Compound	Symmetry	Case	Theory	Remark	CBM depth below vacuum [eV]
PbSn₃O₄	-	two-dimensional crystal	revPBE+D3	doubtful	1.4
GaAlNAs(112̄0) surface	P3m1	7.2 Å thin film	r²SCAN	-	4.4